First-principles data

According to PBEsol on HSE06 geometries, cadmium replacing gallium (Cd<sub>Ga</sub>) in β-Ga<sub>2</sub>O<sub>3</sub> (charge 0, spin 1/2, on the Ga site with 6 O at a mean 2.00 Å, about C1 symmetry, nucleus: Ga with 4 O at 1.82 to 1.88 Å, 1.88 Å from the atom with the most spin) has a C<sub>Q</sub>(⁶⁹Ga) of 14.2 MHz and a net spin within the atom's Voronoi cell of -0.001 electrons.

According to PBEsol + Landauer transport, the Mn-decorated (0001) Σ7 twist GB in HCP Ru (solute in place of Ru, solute density per area 0.75 nm⁻²) (remark: the same calculation in r2SCAN missed its lab check on pure metals' clean boundaries; what a magnetic solute adds depends strongly on the functional; may not be converged) has an AR_↑ of 1.27 fΩ m² and a spin-down specific resistance of 1.30 fΩ m².

At the optB88-vdW on rev-vdW-DF2 geometries level, an ordered monolayer of the phosphonic acid C11H25O3P (R-PO(OH)2 → RPO3H* + ½ H2, R = undecyl) on uncoated NiAl(110) substrate (coverage 3.46 molecules nm⁻², 2 per surface cell) (remark: not checked against measurements; noisy by about 0.05 eV) shows a bare-surface work function Φ<sub>0</sub> of 4.90 eV.

According to harmonic transition-state theory on optB88-vdW//rev-vdW-DF2, the reaction Zr(CH3O)(MeCp)2(CH3)* + H* → Zr(MeCp)2(CH3)* + CH3OH* on Al-terminated D023-ZrAl3(110) (remark: the same calculation in rev-vdW-DF2 missed its lab check on barriers; the saddle is only one stage's, and another may be higher; the barrier may be too low, as DFT didn't follow the whole path; DFT didn't follow the whole path) has a log10 of the forward rate constant in site⁻¹ s⁻¹ at 200 °C and unit coverages of -13.1, a log10 of the forward rate constant in site⁻¹ s⁻¹ at 300 °C and unit coverages of -8.4, a log10 of the forward rate constant in site⁻¹ s⁻¹ at 400 °C and unit coverages of -5.1 and a log10 of the site-normalized backward rate constant in s⁻¹ at unit coverages, 300 °C of -0.5.